{"formula": "TeSe2", "sg": "C2", "case": "Sb substituting for Te, 1 in 8", "xc": "DFT (LDA)", "remark": "doubtful: it includes the strain energy of another functional's geometry", "substitution energy [eV]": -0.42}
{"formula": "ScHf4N5", "sg": "C2/m", "case": "P substituting for N (site 1 of 3), 1 in 15", "xc": "r2SCAN+D3(BJ)-ATM", "substitution energy [eV]": 3.28}
{"formula": "HfV3Al2C2", "sg": "P3m1", "case": "Mo substituting for V (site 3 of 3), 1 in 12", "xc": "DFT-r2SCAN", "substitution energy [eV]": 0.53}
{"formula": "La2IrGe3", "sg": "P6/mmm", "case": "Hf dopant on a La site (Hf_{La}) (next to 12 Ge), 1-in-8 replacement", "xc": "PET-MAD-S 1.6 (machine-learned potential)", "substitution energy [eV]": 2.38}